Calculated properties

- Al5 Fe6 Mn1, thin (010)-oriented layer, approximately 12 Å thick, {110} in cubic notation, with tin replacing the outermost aluminum: PBEsol+DMFT largest paramagnetic-state d-shell local moment at long times 2.481 μ_B, largest instantaneous d-shell magnetic moment 2.917 μ_B
- Bi5 Cu2 O12 (C2/m, #12), neutral O vacancy (next to 1 Bi and 2 Cu), supercell of 38 atoms: PBEsol+DMFT largest paramagnetic-state d-shell local moment at long times 0.666 μ_B, largest instantaneous d-shell magnetic moment 0.974 μ_B
- Pd3 W1 (Pmmn, #59), (100) slab, t_film = 4.5 Å: PBEsol+DMFT largest paramagnetic-state d-shell local moment at long times 0.020 μ_B, largest instantaneous d-shell magnetic moment 0.802 μ_B, mass enhancement m*/m 1.027
- hexagonal VSi2: PBEsol+DMFT largest paramagnetic-state d-shell local moment at long times 0.240 μ_B, largest instantaneous d-shell magnetic moment 1.831 μ_B, mass enhancement m*/m 1.224
- Bi1 Pd1 S1 (P213, #198), Cl atom occupying a S lattice site, substituted fraction x = 1/8: PBEsol+DMFT largest paramagnetic-state d-shell local moment at long times 0.028 μ_B, largest instantaneous d-shell magnetic moment 0.799 μ_B
- Rh3Ni4, (001) film, about 12 Å thick ({100} on the underlying cubic axes), with Ir for the outermost Rh: PBEsol+DMFT largest paramagnetic-state d-shell local moment at long times 0.275 μ_B, largest instantaneous d-shell magnetic moment 1.240 μ_B, mass enhancement m*/m 1.534
- IrCu2O5 (C2/c), N substituting for O (2-fold site), 1 in 30: PBEsol+DMFT largest paramagnetic-state d-shell local moment at long times 0.436 μ_B, largest instantaneous d-shell magnetic moment 0.935 μ_B
- inverse trirutile WV2O6: PBEsol+DMFT largest paramagnetic-state d-shell local moment at long times 1.910 μ_B, largest instantaneous d-shell magnetic moment 2.154 μ_B
- Al2 Ir2 Mn1 Ni1 Zr2 (P-4m2, #115), neutral Al-on-Mn antisite defect, supercell of 32 atoms: PBEsol+DMFT largest paramagnetic-state d-shell local moment at long times 0.484 μ_B, largest instantaneous d-shell magnetic moment 1.921 μ_B
- Cl2 Co1 F2 Na2 (C2/m, #12): PBEsol+DMFT largest paramagnetic-state d-shell local moment at long times 2.897 μ_B, largest instantaneous d-shell magnetic moment 2.916 μ_B
- Cr5 Rh1 (P4/mmm, #123), (110) slab, t_film = 8.0 Å: PBEsol+DMFT largest paramagnetic-state d-shell local moment at long times 2.169 μ_B, largest instantaneous d-shell magnetic moment 2.936 μ_B, mass enhancement m*/m 2.250
- FeCo2Ga (Fm-3m): PBEsol+DMFT largest paramagnetic-state d-shell local moment at long times 2.600 μ_B, largest instantaneous d-shell magnetic moment 2.802 μ_B
- Fe1 Ge1 Mn2 N1 (I4/mcm, #140), Si atom occupying a Ge lattice site, substituted fraction x = 1/8: PBEsol+DMFT largest paramagnetic-state d-shell local moment at long times 0.961 μ_B, largest instantaneous d-shell magnetic moment 2.180 μ_B
- Heusler Co2FeSi, Pt atom occupying a Fe lattice site, Pt doping level: 25%: PBEsol+DMFT largest paramagnetic-state d-shell local moment at long times 2.531 μ_B, largest instantaneous d-shell magnetic moment 2.736 μ_B
- SrCu2O4 (I41/a): PBEsol+DMFT largest paramagnetic-state d-shell local moment at long times 0.000 μ_B, largest instantaneous d-shell magnetic moment 0.834 μ_B
- HfFeP (Pnma): PBEsol+DMFT largest paramagnetic-state d-shell local moment at long times 0.303 μ_B, largest instantaneous d-shell magnetic moment 1.717 μ_B, mass enhancement m*/m 1.329
- Fe1 In7 Pt4 (Fd-3m, #227), two solute atoms far from each other: PBEsol+DMFT largest paramagnetic-state d-shell local moment at long times 2.874 μ_B, largest instantaneous d-shell magnetic moment 2.971 μ_B
- Ba1 Mn1 O4 Sr1 (I4mm, #107): PBEsol+DMFT largest paramagnetic-state d-shell local moment at long times 2.960 μ_B, largest instantaneous d-shell magnetic moment 3.166 μ_B
- As1 Fe3 (Pm-3n, #223), Si atom occupying an As lattice site, substituted fraction x = 1/8: PBEsol+DMFT largest paramagnetic-state d-shell local moment at long times 1.586 μ_B, largest instantaneous d-shell magnetic moment 2.232 μ_B
- Fe1 Ga6 Y2, thin (111)-oriented layer, around 15 Å in thickness, indices relative to the ordered structure's axes, outermost Ga exchanged for Zn: PBEsol+DMFT largest paramagnetic-state d-shell local moment at long times 1.213 μ_B, largest instantaneous d-shell magnetic moment 2.012 μ_B, mass enhancement m*/m 1.669
- Cr3 Se8 Sn2 (C2/m, #12), neutral Cr vacancy (site 1 of 2), supercell of 26 atoms: PBEsol+DMFT largest paramagnetic-state d-shell local moment at long times 3.311 μ_B, largest instantaneous d-shell magnetic moment 3.528 μ_B
- HfTiTa2Cr2 (C2/m): PBEsol+DMFT largest paramagnetic-state d-shell local moment at long times 0.315 μ_B, largest instantaneous d-shell magnetic moment 2.037 μ_B, mass enhancement m*/m 1.181
- Co2 Mn3 Te6 (R-3, #148): PBEsol+DMFT largest paramagnetic-state d-shell local moment at long times 3.294 μ_B, largest instantaneous d-shell magnetic moment 3.488 μ_B
- Ni1 Sb1 Sn1 (R-3m, #166), (0001) slab, t_film = 21.1 Å: PBEsol+DMFT largest paramagnetic-state d-shell local moment at long times 0.085 μ_B, largest instantaneous d-shell magnetic moment 0.971 μ_B, mass enhancement m*/m 1.156
- Al1 Au5 Mn1 (P4/mmm, #123), neutral Au-on-Mn antisite defect, supercell of 28 atoms: PBEsol+DMFT largest paramagnetic-state d-shell local moment at long times 3.950 μ_B, largest instantaneous d-shell magnetic moment 4.016 μ_B
- Fe3 O14 Sb1 Si2 Sr3 (P321, #150): PBEsol+DMFT (remark: not the ground state) largest paramagnetic-state d-shell local moment at long times 4.698 μ_B, largest instantaneous d-shell magnetic moment 4.726 μ_B
- delafossite AgInO2 (R-3m), Nb substituting for Ag, 1 in 7: PBEsol+DMFT largest paramagnetic-state d-shell local moment at long times 1.917 μ_B, largest instantaneous d-shell magnetic moment 2.223 μ_B
- Ni9 Sb1 Zn2 (P4/mmm, #123): PBEsol+DMFT largest paramagnetic-state d-shell local moment at long times 0.285 μ_B, largest instantaneous d-shell magnetic moment 1.010 μ_B
- Mn1 Se1 (P63/mmc, #194): PBEsol+DMFT (remark: not the ground state) largest paramagnetic-state d-shell local moment at long times 4.004 μ_B, largest instantaneous d-shell magnetic moment 4.101 μ_B
- CoPt2Cu (R3m), (11-20) surface, 6.7 Å film: PBEsol+DMFT largest paramagnetic-state d-shell local moment at long times 1.720 μ_B, largest instantaneous d-shell magnetic moment 1.921 μ_B, mass enhancement m*/m 4.008
- Mn1 Te2 (Cmcm, #63), neutral Mn vacancy, supercell of 24 atoms: PBEsol+DMFT largest paramagnetic-state d-shell local moment at long times 3.394 μ_B, largest instantaneous d-shell magnetic moment 3.576 μ_B
- Ga1 Ir1 Ru1 V1 (F-43m, #216), (110) slab, t_film = 6.4 Å: PBEsol+DMFT largest paramagnetic-state d-shell local moment at long times 0.318 μ_B, largest instantaneous d-shell magnetic moment 1.862 μ_B, mass enhancement m*/m 1.196